| Crystal | Case | Theory | Remark | Result |
|---|---|---|---|---|
| SiO2(101) (α-cristobalite, 4.9 single silanols/nm²) | reaction O-H* + TiCp(NMe2)3 → O-Ti(C5H5)(NMe2)2* + HNMe2 (first ligand exchange), cell area 1.63 nm² | r2SCAN+rVV10 | this method missed its lab check on barriers; a barrierless path may exist; a higher saddle may lie on the way; the saddle covers only a later part of the step | energy barrier from the path's initial state 0.25 eV; saddle-point energy relative to the reactant asymptote -1.07 eV |
| hydroxylated α-Al2O3(0001), with 15.3 bridging OH per nm² | reaction O-H* + SiMe4 → O-SiMe3* + CH4 (first ligand exchange), 1.37 nm² cell | rev-vdW-DF2//r2SCAN+rVV10 | r2SCAN+rVV10 missed its lab check on barriers | energy barrier relative to the adsorbed reactants 2.29 eV; saddle-point energy relative to the reactant asymptote 1.89 eV; backward activation energy from the adsorbed product complex 1.70 eV; overall activation energy (maximum energy increase from any state to any later state, including desorption) 2.30 eV |